DFT results

r2SCAN on r2SCAN+rVV10 geometries run on fluorinated (-111) surface of monoclinic HfO2 with 18.3 F atoms per nm², surface Hf atom (bonded to 3 O and 4 F, and to Cl of the adsorbate; 2.0 Å below the adsorbate-free surface's top heavy atom) beside intact adsorbed ZrCl4, 0.76 nm⁻² coverage (remark: the surface is metastable, as it has a lower form; partly dissociated, with a bond stretched by over 18%) finished: Bader atomic charge q(Hf) in the electronic ground state = 2.69 e